Computed values

| compound | symmetry | system | theory | remark | result |
|---|---|---|---|---|---|
| wurtzite BeO | P63mc | vanadium (V, which isn't a vacancy) on Be's site | r²SCAN | may be far off, from a poor partition | Bader charge of the V atom (defect charge +3) 2.30 e; Bader charge of the V atom (defect charge +2) 2.12 e; Bader charge of the V atom (defect charge +1) 1.85 e; Bader charge of the V atom (defect charge 0) 1.45 e; Bader charge of the V atom (defect charge -1) 0.97 e; Bader charge of the V atom (defect charge -2) 0.47 e |
| zinc-blende GeSi | F-43m | vanadium (V, which isn't a vacancy) on Ge's site | r²SCAN | - | Bader charge of the V atom (defect charge -1) 0.94 e |
| ZnInGaO4 | R3m | vanadium (V, which isn't a vacancy) on Ga's site | r²SCAN | - | Bader charge of the V atom (defect charge +2) 2.33 e; Bader charge of the V atom (defect charge +1) 2.16 e; Bader charge of the V atom (defect charge 0) 1.91 e |
| B-Ta2O5 | C2/c | vanadium (V, which isn't a vacancy) on Ta's site | r²SCAN | - | Bader charge of the V atom (defect charge 0) 2.37 e; Bader charge of the V atom (defect charge -1) 2.21 e; Bader charge of the V atom (defect charge -2) 2.01 e; Bader charge of the V atom (defect charge -3) 1.77 e |